First-principles data

Crystal; System; Functional; Remark; Electron affinity χ [eV]
ordered BiBr1.5I1.5; two-dimensional crystal, +1.2% uniaxial strain in its plane, at right angles to a shortest lattice vector; PBE; doubtful; 4.09
SnBiSbTe4; sheet, +3% uniaxial strain in its plane, at right angles to a shortest lattice vector, other dimensions held; HSE06@PBE; -; 4.50
ordered W0.25Mo0.75O3; two-dimensional crystal, +2% uniaxial strain in its plane, at right angles to a shortest lattice vector, other dimensions held; r2SCAN; doubtful; 7.99
ordered Sn0.5Ge0.5Se; two-dimensional crystal; PBEsol; doubtful; 3.74
hafnium(IV) sulfide (HfS2); two-dimensional crystal; r2SCAN; -; 5.06
ordered In0.75Ga0.25Te0.5Se0.5; two-dimensional crystal, +1% uniaxial strain in its plane, at right angles to a shortest lattice vector; LDA; doubtful; 4.56
dibismuth tritelluride (Bi2Te3); two-dimensional crystal; PBE; -; 4.51
SnCdSSe; sheet; PBEsol; -; 3.74